DFT results

Task: estimate the rev-vdW-DF2 on r2SCAN+rVV10 geometries result for the reaction Si-O + NH3 → Si-NH2 + H-O of one molecule with one Si-O bond in a-SiOₓ (x = 1.75, Si40O70 model) (local geometry of one site selected for a low transition state: Si–O 1.63 Å, Si–O–Si 137°, 4 O nearest neighbours at the attacked Si, 2 Si at the leaving O) (remark: barely checked against measurements; the glass is a bond-switching model; probably about 0.2 eV too low, to judge by coupled cluster on molecules).
Answer: saddle-point energy (isolated molecule + pristine glass taken as zero) 0.39 eV and barrier to reaction from the molecule's energetically most favourable state beside the bond 1.02 eV

Task: estimate the r2SCAN+rVV10 result for the reaction AlMe3 → C3H8Al* + H* (by C-H scission; AlMe3 = trimethylaluminium) at a full inhibitor layer of acetic acid (bound by AcOH → C2H3O2* + ½ H2; 6.7 per nm²), less one molecule per cell, on clean Cu(111) (cell footprint 1.48 nm²) (remark: not checked against measurements; the inhibitors move aside, over an unknown barrier).
Answer: transition-state energy referenced to the reactants at infinite separation 0.30 eV, energy barrier with respect to the adsorbed state 1.55 eV, ΔE_TS, inhibited minus uninhibited surface, each at its best site 0.39 eV and energy of the adsorbed products relative to the separated reactants -0.78 eV

Task: estimate the r2SCAN on r2SCAN+rVV10 geometries result for the reaction Si-H + HF → Si-F + H2 of one molecule with one Si-H bond in silicon-rich amorphous SiN:H containing 13 at.% hydrogen (modeled as Si52N56H16) (avg. over 3 typical bond sites) (remark: barely checked against measurements; the glass is a bond-switching model; probably about 0.2 eV too low, to judge by coupled cluster on molecules).
Answer: saddle-point energy (isolated molecule + pristine glass taken as zero) 1.34 eV and barrier to reaction from the molecule's energetically most favourable state beside the bond 1.54 eV

Task: estimate the optB88-vdW//r2SCAN+rVV10 result for the reaction Hf(NMe2)4 → Hf(NMe2)3* + NMe2* (Hf(NMe2)4 = tetrakis(dimethylamido)hafnium) at a full inhibitor layer of butylphosphonic acid (bound by BuPO3H2 → PC4H10O3* + ½ H2; 5.7 per nm²) on clean Ru(0001) (cell footprint 1.57 nm²) (remark: not checked against measurements; a structure isn't fully relaxed; a surface atom is drawn up, over an unknown barrier; from a constrained structure, not a true saddle; the reference layer relaxed to a lower form).
Answer: transition-state energy referenced to the reactants at infinite separation 5.15 eV, energy barrier with respect to the adsorbed state 6.00 eV and ΔE_TS, inhibited minus uninhibited surface, each at its best site 7.71 eV

Q: What does rev-vdW-DF2//r2SCAN+rVV10 give for the reaction [C5H14NSi]* + Mo(NtBu)2(NMe2)2 → NMe2* + [C5H14NSi]Mo(NtBu)2(NMe2)* (Mo(NtBu)2(NMe2)2 = bis(tert-butylimido)bis(dimethylamido)molybdenum) at a full inhibitor layer of (dimethylamino)trimethylsilane (bound by SiMe3(NMe2) → SiC5H14N* + ½ H2; 2.0 per nm²) on clean W(110) (cell footprint 1.48 nm²) (remark: not checked against measurements)?
A: The transition-state energy referenced to the reactants at infinite separation is 1.74 eV and the energy of the adsorbed products relative to the separated reactants is 0.24 eV.

Task: estimate the rev-vdW-DF2//r2SCAN+rVV10 result for the reaction RuO4 → RuO4* (in which the surface's Si-N bond parts) at a full inhibitor layer of CF3COOH (bound by CF3COOH + NH2* → C2O2F3* + NH3; 3.4 per nm²), less one molecule per cell, on amorphous Si3N4 with surface densities of 4.3 NH2 and 4.3 NH per nm² (cell footprint 1.16 nm²) (remark: not checked against measurements; a lower path may exist; a structure isn't fully relaxed; from a constrained structure, not a true saddle; its edge-sharing tetrahedra may be unusually reactive; one patch of a glass that a learned potential made; the slab has a lower form).
Answer: transition-state energy referenced to the reactants at infinite separation 4.17 eV, energy barrier with respect to the adsorbed state 4.63 eV and ΔE_TS, inhibited minus uninhibited surface, each at its best site 3.84 eV

Q: What does ωB97M-V//r2SCAN+rVV10 give for the reaction O-H* + HfI4 → O-HfI3* + HI at a full inhibitor layer of butylphosphonic acid (bound by BuPO3H2 + OH* → PC4H10O3* + H2O; 3.4 per nm²), less one molecule per cell, on amorphous SiO2 with 4.1 OH per nm² (1.45 nm² cell) (remark: not checked against measurements; an unconfirmed saddle; one patch of a glass that a learned potential made; the slab has a lower form)?
A: The transition-state energy referenced to the reactants at infinite separation is -1.01 eV, the energy barrier with respect to the adsorbed state is 1.61 eV and the ΔE_TS, inhibited minus uninhibited surface, each at its best site is -0.19 eV.

Q: What does r2SCAN+rVV10 give for the reaction Si-C + HF → Si-F + H-C of one molecule with one Si-C bond in Si42C10O64 model of amorphous silicon oxycarbide containing 9 at.% carbon and no hydrogen (attack at Si with 2 O and 2 C nearest neighbors, breaking a typical 1.89 Å bond to C, which has 4 Si neighbors and bond angles of 82°, 112° and 120° with that bond) (remark: barely checked against measurements; the glass is a bond-switching model; probably about 0.2 eV too low, to judge by coupled cluster on molecules)?
A: The saddle-point energy (isolated molecule + pristine glass taken as zero) is 1.87 eV and the barrier to reaction from the molecule's energetically most favourable state beside the bond is 2.21 eV.

Q: What does ωB97M-V//r2SCAN+rVV10 give for the reaction O-H* + AlMe2(OiPr) → O-AlMe2* + iPrOH (AlMe2(OiPr) = isopropoxodimethylaluminium) at a full inhibitor layer of acetic acid (bound by AcOH + OH* → C2H3O2* + H2O; 5.4 per nm²) on non-crystalline Al2O3 with 7.2 surface OH groups per square nanometer (cell footprint 1.11 nm²) (remark: not checked against measurements; one patch of a glass that a learned potential made; the reference layer relaxed to a lower form; the slab has a lower form)?
A: The transition-state energy referenced to the reactants at infinite separation is 0.69 eV, the energy barrier with respect to the adsorbed state is 2.22 eV, the ΔE_TS, inhibited minus uninhibited surface, each at its best site is 3.02 eV, the energy of the adsorbed products relative to the separated reactants is 0.19 eV and the reaction energy from the separated reactants to the separated products is 0.27 eV.

Q: What does optB88-vdW//r2SCAN+rVV10 give for the reaction MoO2Cl2 → MoO2Cl* + Cl* at a full inhibitor layer of methoxytrimethylsilane (bound by SiMe3(OMe) → SiC4H11O* + ½ H2; 2.6 per nm²) on clean Mo(110) (cell footprint 1.54 nm²) (remark: not checked against measurements; an unconfirmed saddle)?
A: The transition-state energy referenced to the reactants at infinite separation is -4.11 eV and the energy barrier with respect to the adsorbed state is 0.06 eV.

Task: estimate the r2SCAN on r2SCAN+rVV10 geometries result for the reaction Si-O + H2 → Si-H + H-O of one molecule with one Si-O bond in CH2-bridged OSG (SiCOH) with CH2 at 25% of the bridging sites (modeled as Si32C16O48H32) (one bond chosen for a low TS, 1.63 Å long, coordination 3 O + 1 C at the attacked Si and 2 Si at the leaving O, angle at that O 138°) (remark: barely checked against measurements; the glass is a bond-switching model; probably about 0.2 eV too low, to judge by coupled cluster on molecules).
Answer: saddle-point energy (isolated molecule + pristine glass taken as zero) 2.26 eV and barrier to reaction from the molecule's energetically most favourable state beside the bond 2.30 eV

Task: estimate the rev-vdW-DF2 on r2SCAN+rVV10 geometries result for the reaction Si-O + H2O → Si-OH + H-O of one molecule with one Si-O bond in a-Al2SiO5 (minimum over the sampled bonds of this type) (remark: barely checked against measurements; a learned potential made the glass; probably about 0.2 eV too low, to judge by coupled cluster on molecules; the search is unsure in glasses with a metal; the attacked bond doesn't fully break).
Answer: saddle-point energy (isolated molecule + pristine glass taken as zero) -0.13 eV

Task: estimate the r2SCAN+rVV10 result for the reaction [C5H7O2]* + MoCp2H2 → H* + [C5H7O2]MoH(C5H5)2* (MoCp2H2 = bis(cyclopentadienyl)dihydridomolybdenum) at a full inhibitor layer of acetylacetone (enol) (bound by Hacac → C5H7O2* + ½ H2; 3.4 per nm²), less one molecule per cell, on TiN (100), bare (cell footprint 1.78 nm²) (remark: not checked against measurements; from a constrained structure, not a true saddle; the constraint may raise the top).
Answer: transition-state energy referenced to the reactants at infinite separation 2.45 eV and energy barrier with respect to the adsorbed state 2.98 eV

Task: estimate the r2SCAN+rVV10 result for the reaction MoO2Cl2 → MoO2Cl* + Cl* at a full inhibitor layer of acetylacetone (enol) (bound by Hacac + OH* → C5H7O2* + H2O; 3.3 per nm²) on non-crystalline HfO2 with 6.7 surface OH groups per square nanometer (cell footprint 1.19 nm²) (remark: not checked against measurements; from a constrained structure, not a true saddle; one patch of a glass that a learned potential made; the top may be a constrained point on the way into the layer).
Answer: transition-state energy referenced to the reactants at infinite separation 0.10 eV and ΔE_TS, inhibited minus uninhibited surface, each at its best site 1.84 eV

Q: What does rev-vdW-DF2 on r2SCAN+rVV10 geometries give for the reaction Se-Se + HF → Se-F + H-Se of one molecule with one Se-Se bond in a-GeSe2 (at one 2.36 Å bond picked as typical, with the attacked Se bonded to 1 Se and 1 Ge, and the leaving Se to 1 Ge and 1 Se at an angle of 98° to the bond) (remark: barely checked against measurements; a learned potential made the glass; probably about 0.2 eV too low, to judge by coupled cluster on molecules; the attacked bond doesn't fully break; a higher saddle may lie on the way)?
A: The saddle-point energy (isolated molecule + pristine glass taken as zero) is 1.71 eV and the barrier to reaction from the molecule's energetically most favourable state beside the bond is 2.06 eV.

Q: What does HSE06-D3(BJ)//r2SCAN+rVV10 give for the reaction O-H* + Ru(EtCp)2 → O-Ru(EtCp)* + EtCpH (Ru(EtCp)2 = bis(ethylcyclopentadienyl)ruthenium) at a full inhibitor layer of aniline (bound by aniline + OH* → C6H6N* + H2O; 2.3 per nm²), less one molecule per cell, on hydroxylated m-ZrO2(-111), bridging OH coverage 4.5 nm⁻² (cell footprint 1.33 nm²) (remark: not checked against measurements; an unconfirmed saddle)?
A: The transition-state energy referenced to the reactants at infinite separation is 1.11 eV, the energy barrier with respect to the adsorbed state is 2.56 eV and the ΔE_TS, inhibited minus uninhibited surface, each at its best site is 0.33 eV.

Q: What does r2SCAN+rVV10 give for the reaction MoO2Cl2 → MoO2Cl* + Cl* at a full inhibitor layer of ethanol (bound by EtOH → C2H5O* + ½ H2; 5.4 per nm²) on clean Co(0001) (cell footprint 1.47 nm²) (remark: not checked against measurements; from a constrained structure, not a true saddle; the inhibitors move aside, over an unknown barrier; the top may be a constrained point on the way into the layer)?
A: The transition-state energy referenced to the reactants at infinite separation is -0.66 eV.

Task: estimate the rev-vdW-DF2//r2SCAN+rVV10 result for the reaction O-H* + Ru(cymene)(chd) → O-Ru(chd)(cymene·H)* (Ru(cymene)(chd) = (1,3-cyclohexadiene)(p-cymene)ruthenium) on amorphous WO3 surface bearing 4.1 OH groups per square nanometer, a model of the native oxide on W metal (cell footprint 1.46 nm²) (remark: r2SCAN+rVV10 missed its lab check on barriers; a lower path may exist; one patch of a glass that a learned potential made).
Answer: transition-state energy referenced to the reactants at infinite separation 0.84 eV

Task: estimate the r2SCAN on r2SCAN+rVV10 geometries result for the reaction Si-N + NH3 → Si-NH2 + H-N of one molecule with one Si-N bond in hydrogenated amorphous SiCN with 39 atomic percent hydrogen (simulated as Si36N22C28H54) (for one typical 1.72 Å bond joining the target Si (neighbors: 3 N, 1 C) to the leaving N (neighbors: 1 H, 2 Si, angles to this bond 118° and 128°)) (remark: barely checked against measurements; the glass is a bond-switching model; other bonds change too; probably about 0.2 eV too low, to judge by coupled cluster on molecules; the highest of 2 saddles).
Answer: saddle-point energy (isolated molecule + pristine glass taken as zero) 3.21 eV and barrier to reaction from the molecule's energetically most favourable state beside the bond 2.67 eV